Calculated properties

Compound	Space group	Case	Theory	Mean atomic volume [Å³/atom]
Cr$_4$CN$_3$	Cmmm, orthorhombic	-	PBEsol	8.3
PbSiF$_6$	R-3, rhombohedral	-1% equibiaxial strain in (10-10)	SevenNet-0 (machine-learned potential)	15.5